| Compound | Symmetry | Case | Functional | Average distance from each atom to its closest neighbor [Å] | Slab thickness between the outermost nuclei [Å] | Separation of the closest pair of atoms [Å] |
|---|---|---|---|---|---|---|
| Na3Sr2CaSb2Bi | Amm2 | (010) surface, 20.9 Å film | DFT (PBEsol) | 3.155 | 19.44 | 2.979 |